First-principles data

compound; system; functional; remark; reaction energy (each species adsorbed separately) [eV]
bond-breaking step HCOOH* → COOH* + hydrogen adatom on iridium (111) with a preadsorbed PF3 density of 2.9 nm⁻²; supercell area of 1.03 nm²; optB88-vdW//rev-vdW-DF2; not checked against measurements; -0.68